Calculations on Hf3AuC2 [P6_3/mmc] with r²SCAN yield an average Bader volume of Hf of 12.3 Å3, an average Bader volume of Au of 25.8 Å3 and an average Bader volume of C of 14.0 Å3. Calculations on Ce2PtIn8 [P4/mmm] with r²SCAN yield a D(E_F) with spin-orbit interaction of 0.46 per eV per atom. Calculations on La4GeAsSe2 [P2/m] with r²SCAN+rVV10 (remark: metallic, and in good metals electrons carry most of the heat) yield a K/μ of 1.70, a v_l of 4.49 km/s, a transverse speed of sound of 2.58 km/s, an average sound speed v_avg of 2.86 km/s, a Debye temperature of 277 K and a theoretical minimum κ_L of 0.57 W m-1 K-1. With r²SCAN+rVV10, we obtain for Nb3Te4Se2 [P3m1] an average Bader charge of Nb of 1.31 e, an average Bader charge of Te of -0.58 e and an average Bader charge of Se of -0.81 e. Calculations on La3Rh2Zn9 [Immm] with r²SCAN yield an average Bader volume of La of 22.2 Å3, an average Bader volume of Rh of 20.5 Å3 and an average Bader volume of Zn of 17.3 Å3. Calculations on Cs2KNa2ReO6 [C2/m] with r²SCAN yield a n(O 2p) per atom summed over filled states of 5.0 and an occupied O 2p band centre relative to the VBM of -1.69 eV. Calculations on Sc2Zr3N4 [P-3m1] with r²SCAN yield a magnetic moment per atom of 0.05 Bohr magnetons per atom. With r²SCAN, we obtain for Pr5Rh4Sn10 [P4/mbm] a cell volume per atom of 24.5 Å^3/atom.